First-principles data

* α-Al2O3 (R-3c), Ge on Al's site next to Ge on Al's site, charge 0, atom: O with 2 Al at 1.83 to 1.87 Å and 1 Ge at 1.91 Å, 1.9 Å from the defect: HSE06 ΔSCF on r2SCAN geometries (remark: such values missed their lab check) O 1s XPS chemical shift relative to the defect-free host -0.32 eV
* unfunctionalized (101̄0) face of ZnO in the wurtzite structure, O atom (in C9H21O3Ti; bonded to C and Ti) of the adsorbed product of the step Ti(OiPr)4 → Ti(OiPr)3* + OiPr*, θ = 0.75 nm⁻²: HSE06 ΔSCF on r2SCAN+rVV10 geometries (remark: not checked against measurements; the product may have lower forms) O 1s core-level shift (CLS) vs. O bonded to C and Ti in gas-phase Ti(OiPr)4 0.81 eV
* amorphous In-Ga mixed oxide with a molar In-to-Ga ratio of 2:1, O atom (neighbours Ga at 1.86 Å (which has 4 O), In at 2.25 Å (5 O), In at 2.35 Å (6 O), In at 2.41 Å (6 O); 2.4 Å from the defect) at an O vacancy (charge 0; the missing O was bonded to 1 In and 2 Ga; nearest metals Ga at 1.7 Å, Ga at 2.0 Å, In at 2.4 Å, In at 2.9 Å and Ga at 3.7 Å): HSE06 ΔSCF on r2SCAN geometries (remark: not checked against measurements; a learned potential made the glass; it may ionize in a larger cell) ΔE_B(O 1s) with respect to the pristine-film O average 0.04 eV
* GeO₂/Ge(001) stack, O atom (bonded to 2 Ge at 1.73 to 1.80 Å with an angle of 140°; 3.7 Å from the defect's centre; 1.8 Å into the amorphous GeO2 from the interface) at a Ge dangling bond (backed by three Ge) (charge -1; 0.6 Å into the Ge from the interface) in a stack: PBEsol ΔSCF on HSE06 geometries (remark: atoms' shifts narrowly missed their lab check; one small model of the interface) ΔE_B(O 1s) relative to the same atom in the defect-free system -0.39 eV, contribution of initial-state effects to the oxygen 1s XPS shift compared with the same atom without the defect -0.39 eV, final-state (screening) contribution to the O 1s binding energy shift relative to the same atom in the defect-free structure 0.00 eV
* α-quartz SiO2 (P3221), Zr on Si's site next to interstitial K, charge +1, atom: O with 1 Si at 1.61 Å, 1 Zr at 1.96 Å and 1 K at 2.96 Å, 2.0 Å from the defect: HSE06 ΔSCF on r2SCAN geometries (remark: such values missed their lab check) O 1s XPS chemical shift relative to the defect-free host -0.12 eV
* amorphous In-Ga-Zn-O (In:Ga:Zn = 10:1:1), O atom (neighbours In at 2.07 Å (which has 5 O), In at 2.19 Å (5 O), In at 2.29 Å (5 O), In at 2.43 Å (6 O); 3.05 Å from the defect) at an O vacancy with one H 3.1 Å away (charge -1; as H on metal; the missing O was bonded to 4 In; the metals nearest to the vacant site are In at 1.7 Å, In at 1.9 Å, In at 2.2 Å, In at 3.1 Å and In at 3.7 Å): HSE06 ΔSCF on r2SCAN geometries (remark: not checked against measurements; a learned potential made the glass; it may ionize in a larger cell; metals trap two of the electrons, and in HSE06 such forms are almost never as stable as charge +1; without the cell's charged background, about 0.2 eV higher per unit of positive charge) ΔE_B(O 1s) with respect to the pristine-film O average 0.13 eV
* amorphous In-Ga-Zn oxide (In:Ga:Zn = 3:2:1), O atom (neighbours Zn at 1.93 Å (which has 4 O), Zn at 1.96 Å (5 O), Zn at 1.97 Å (4 O), In at 2.08 Å (5 O)), defect-free, quenched sample 3: HSE06 ΔSCF on r2SCAN geometries (remark: not checked against measurements; a learned potential made the glass) ΔE_B(O 1s) with respect to the pristine-film O average 0.27 eV
* HfO₄Zr (#7), W_Hf–Al_Zr, polar orthorhombic phase, Hf and Zr in alternate (001) planes, charge +1, atom: O with 1 W at 1.88 Å, 1 Zr at 2.11 Å and 1 Hf at 2.24 Å, 1.9 Å from the defect: r2SCAN ΔSCF (remark: such values missed their lab check) O 1s XPS chemical shift vs. the equivalent site in the defect-free crystal 0.43 eV, O 1s core-level shift with respect to the site-averaged pristine bulk value 0.64 eV, initial-state contribution to the O 1s core-level shift relative to the same site in the perfect crystal 0.69 eV, core-hole screening component of the oxygen 1s XPS chemical shift vs. the same crystallographic site in the defect-free crystal -0.26 eV